Computed values

Crystal	Symmetry	Case	Theory	Volume [Å³/atom]
tetragonal Ni2AuSi (nickel gold silicide)	#123	-	HISS	12.2
tetragonal Pt-Au-Zn compound Pt2AuZn3	#123	pressure: 3 GPa	DFT (LDA)	13.9
CsAgMgTe2	I-4m2	+3% uniaxial strain along [100]	PBEsol+D3(BJ)-ATM	30.5
monoclinic MgCd2Zn4O7 (magnesium cadmium zinc oxide)	#8	(001) in-plane biaxial strain of -1%	DFT-PBEsol	10.5
tetragonal Hf-Ti-Pd-Zn compound HfTiPd6Zn4	#139	-	DFT-HSE06	15.0
tetragonal BaPb3O4 (barium lead oxide)	#107	uniaxial strain ε = +1.5% along [100]	DFT-PBEsol	20.3
orthorhombic CsMgZn3As3 (cesium magnesium zinc arsenide)	#25	-	r2SCANh	24.1
monoclinic NaLi2Nb3O6 (sodium lithium niobium oxide)	#8	-	DFT-r2SCAN	10.2